{"compound": "W (110), bare", "system": "trichloro(cyclopentadienyl)hafnium adsorbed on a full inhibitor layer of bis(dimethylamino)dimethylsilane (bound by SiMe2(NMe2)2 → SiC4H12N* + C2H6N*; 1.3 per nm²), in-plane cell area 1.48 nm², pressure of the gas 10 Pa", "method": "transition-state theory on optB88-vdW//r²SCAN+rVV10", "remark": "not checked against measurements; with estimated vibrations", "log10 θeq of the intact molecule at 250 °C, neglecting reactions": -8.3}